Calculated properties

compound  symmetry  system  functional  work function [eV]
PtGeAs  P2₁3  (110) face  r²SCAN  4.9
titanium niobium nitride (TiNbN₂)  C2/m  (31-1) face  r²SCAN  2.9
ScC (scandium monocarbide)  Pnma  (010) face  r²SCAN  3.7
Ti₄ON  P-3m1  (01-14) face  r²SCAN  3.5